First-principles data

compound, space group, case, method, remark, result
WRu3, P63/mmc, -, r2SCAN, -, shear modulus 173 GPa; Young's modulus 443 GPa
Zr2Ni2H5, No. 38, -, r2SCAN, -, formation energy -0.47 eV/atom
Ta3VSb12O32, No. 1, -, HSE06, -, theoretical band gap 2.48 eV
CuAl3As2Se2, No. 115, (001)-oriented surface, r2SCAN, -, surface energy 0.31 J/m2
MnZn15Ge16As24P8, No. 1, -, HSEsol, -, formation energy -0.23 eV/atom
strontium triarsenide (SrAs3), No. 12, -, r2SCAN+rVV10, -, density 5.19 g/cm³; energy above competing phases -49 meV/atom; cohesive energy 3.53 eV/atom; states at Fermi level 0.06 per eV per atom
KZnP, No. 194, (0001)-oriented surface, r2SCAN, -, surface energy 0.52 J/m2
Ba2YAgO3Te, No. 113, -, r2SCAN, -, "electronic permittivity 5.28; lowest optical vibration at Γ 30 cm⁻¹; highest vibration at Γ, with the longitudinal shift 622 cm⁻¹"
La3Cu3Sb4, No. 220, carriers: holes, "HSE06 with spin-orbit coupling where it matters, averaged at 300 K, over all directions", -, mean hole mass in HSE06 0.59 mₑ
Fe3Pt5Si, No. 123, -, r2SCAN, -, volume 14.5 Å³/atom
GdAg15Al7[BO3(OH)](BO4)7, No. 1, -, r2SCAN, -, density 6.10 g/cm³; energy above competing phases 99 meV/atom; cohesive energy 5.24 eV/atom
Nb3TeS3, No. 176, (11-20)-oriented surface, r2SCAN+rVV10, -, surface energy 0.72 J/m2
potassium fluoroboratoberyllate (KBe2(BO3)F2), No. 155, -, r2SCAN, -, hole self-trapping energy 1.17 eV; depth of the self-trapped hole's level 3.39 eV
Tl2Ta4O11, No. 15, -, HSE06, -, formation energy -2.56 eV/atom
NaBa4O4, No. 87, -, r2SCAN, -, formation energy -2.34 eV/atom
CsKGe2, P23, -, r2SCAN, -, formation energy -0.29 eV/atom
Er2O2S, P-3m1, -, r2SCAN, 4f moments left out, net magnetic moment 0.00 μB/atom
Cs4Cd6OS7, No. 1, "neutral Cd vacancy defect, Cd-rich limit", r2SCANh, -, formation energy 2.94 eV
Ba8Nb7O24, No. 156, -, r2SCAN, the magnetic order is undecided, net magnetic moment 0.01 μB/atom
CsZr6Te2, No. 139, -, r2SCAN+rVV10, -, volume 26.3 Å³/atom
Li3CoSn2O8, No. 2, -, HSE06, -, theoretical band gap 1.53 eV
Al4Sb3As, No. 215, -, HSE06, -, theoretical band gap 1.42 eV
AgAuInGaO4, P2/m, -, "the study of doping limits (r2SCAN, against HSE06's band edges)", -, n-type doping limit below the conduction-band bottom 0.17 eV
TlHf2Se4, No. 63, -, r2SCAN+rVV10, -, bulk modulus 36 GPa
Cs2Sb2TeS3, P-1, -, r2SCAN+rVV10, -, volume 34.4 Å³/atom
PdAl4F15, No. 5, (100)-oriented surface, r2SCAN, -, length of the adsorbed CO's bond 1.121 Å
Na2ScSbTe4, P2/m, neutral Sb vacancy, r2SCAN+rVV10, -, change of the net moment by a vacancy 0.00 μB
FeSbO4, P2/c, (11-1) surface, r2SCAN, -, surface energy 1.12 J/m2
SbSiTe3, No. 148, -, r2SCAN+rVV10, -, volume 32.4 Å³/atom
LiCd2In5As4Te4, No. 113, -, HSE06, -, theoretical band gap with spin-orbit coupling 0.15 eV
Sn3As2O, Cm, (301) surface, r2SCAN, -, surface energy 0.26 J/m2
PdPtSe2, No. 84, -, r2SCAN, -, formation energy -0.38 eV/atom